First-principles data

the gas-phase dissociation GaMe(OtBu)⁻ → GaMe + OtBu⁻
functional: ωB97M-V//ωB97X-D3(BJ)
remark: not checked against measurements
D(0 K): 1.99 eV

wurtzite-structure AlN with 33.3% of its cation sites occupied by Lu, stress-free, one quasi-random Al32Lu16N48 cell, lowest unconstrained path found for polarization reversal in 48 formula units
functional: HSE06 on r²SCAN+rVV10 geometries
theoretical bandgap (at the transition state): 3.97 eV

zinc blende ZnO with Li on 25% of the cation sites and Sc on 25% of the cation sites, stress-free, one quasi-random Zn24Li12Sc12O48 cell
functional: DFT (LDA)
remark: the same calculation in HSE06 missed its lab check
theoretical bandgap (counting any defect levels): 1.72 eV

bare (100) face of TiN, full inhibitor layer of HCOOH (bound by HCOOH → CHO2* + ½ H2), 1.78 nm² cell, 5.6 molecules per nm²
functional: RPBE//r²SCAN+rVV10
remark: r2SCAN+rVV10 missed its lab check on layers' densities and losses; its electronic state is in doubt
average ΔE of reaction per molecule: -1.39 eV
ΔEr of re-attaching the weakest-held molecule: -1.04 eV

amorphous Si2N2O with 1.7 NH2/nm², 3.4 OH/nm² and 3.4 NH/nm², band of the O-H stretch of hydrogen-bonded OH bonded to Si (mixed with the N-H stretch of hydrogen-bonded NH bonded to two Si; the lower in wavenumber of 2 such; one mode per cell), 1.2 nm² cell
functional: r²SCAN+rVV10
remark: not checked against measurements; one small patch, and a learned potential made the glass
integrated IR absorption intensity per cell, polarised along the surface normal: 18 km/mol

bare (110) face of molybdenum, reaction SiPh(OMe)3 → C9H13O3Si* + H* (by C-H scission; SiPh(OMe)3 = trimethoxy(phenyl)silane), 1.12 nm² cell, gas at 10 Pa
functional: transition-state theory on optB88-vdW//r²SCAN+rVV10
remark: r2SCAN+rVV10 missed its lab check on sticking probabilities; crowded by its periodic images; with estimated vibrations
log10(net TOF / s⁻¹) at 150 °C, without competing reactions: 2.6
log10(net TOF / s⁻¹) at 250 °C, without competing reactions: 4.0
log10(net TOF / s⁻¹) at 350 °C, without competing reactions: 4.2
log10(net TOF / s⁻¹) at 450 °C, without competing reactions: 4.1

baddeleyite-type HfO2, Re-for-Hf substitution, net spin 3 μB at charge 0 and 2 μB at charge -1
functional: DFT (r2SCAN)
remark: such barriers missed their lab check, and real ones can be far lower
classical electron capture barrier at charge 0 from the configuration coordinate diagram: 0.00 eV
Marcus activation energy for electron capture by the defect in charge state 0: 0.00 eV

gaseous n-C4H10, name: butane
functional: r²SCAN-D4//ωB97X-D3(BJ)
adiabatic IE: 9.81 eV

gaseous TaF5(NMe3), name: pentafluoro(trimethylamine)tantalum
functional: binary-encounter-Bethe (BEB) theory on Hartree-Fock orbitals with an ωB97M-V threshold
remark: not checked against measurements; Hartree-Fock's electronic state may differ from DFT's
100 eV total electron ionisation (EI) cross-section: 16.8 Å²
200 eV total electron ionisation (EI) cross-section: 14.9 Å²
500 eV total electron ionisation (EI) cross-section: 9.54 Å²
1000 eV total electron ionisation (EI) cross-section: 6.00 Å²

InGaZnO4 (amorphous, low density, 4.75 g/cm³), Ga atom (bonded to 4 O; 3.63 Å from the defect) at an O vacancy holding one H (charge +1; as H on metal; the missing O was bonded to 1 In, 1 Ga and 2 Zn; nearest metals Zn at 1.7 Å, Zn at 1.9 Å, Ga at 2.2 Å, In at 2.5 Å and Zn at 3.1 Å)
functional: HSE06 on r²SCAN geometries
remark: such values missed their lab check; a learned potential made the glass
C_Q (e²qQ/h) of ⁷¹Ga: 15.6 MHz

P-doped 3C-SiC (F-43m) with 6.25% of the Si sites substituted (3.0×10²¹ cm⁻³), periodic array of neutral dopants, at the undoped r2SCAN lattice, no spin-orbit coupling
functional: DFT (r2SCAN)
remark: not checked against measurements
εF − εc: 0.931 eV

product complex (PC) for the ligand exchange TiCl4(g) + AlH3(g) → TiHCl3(g) + AlH2Cl(g), singlet
functional: ωB97X-D3(BJ)
aluminum–chlorine distance for the bond that the reaction forms: 2.09 Å
aluminum-chlorine bond order from Mayer analysis for the bond that the reaction forms: 1.19